Calculations on ZnAlAsS in R3m with PBEsol yield an elastic constant C13 of 39.96 GPa, an elastic constant C33 of 140.9 GPa, an elastic constant C44 of 32.31 GPa, a Poisson's ratio (Hill average) of 0.282, a longitudinal speed of sound in a polycrystal of 5.562 km/s and a transverse speed of sound in a polycrystal of 3.063 km/s.

With HSE06, we obtain for Y incorporated on the Sr sublattice in intermetallic SrPdIn4 in P21/m (site fraction 1/4) a substitution energy of -0.21 eV.

With LDA, we obtain for the (001) surface of ZnSi2O5 in Cmcm (14.6 Å film) an electron affinity of 4.67 eV.

Calculations on the (0 1 0) surface of M'-DyTaO4 (5.4 Å slab) with r2SCAN (remark: not the ground state) yield a largest spin moment on one atom of 4.884 μB.

Calculations on the (1 0 1) surface of intermetallic MgNb2Ir3 in P4/mmm (11.3 Å slab) with HSE06 yield a calculated band gap of 0.00 eV.

With PBEsol, we obtain for a neutral Ga vacancy defect (next to 4 As) in Ga2Al3PAs4 in Imm2 (30-atom supercell, referenced to the pure elements) a formation energy of 3.70 eV.

With SCAN, we obtain for Mg5STe2Se2 in Cm (remark: doubtful: it includes the strain energy of another functional's geometry) an energy of mixing from Mg5SSe4 and Mg5STe4 in the Imm2 structure of 10.92 meV/atom.

Calculations on the (1 1 0) surface of Rb2Cd2SSe2 in C2/m (12.2 Å slab) with r2SCAN+D3(BJ)-ATM yield an ionization potential of 4.20 eV.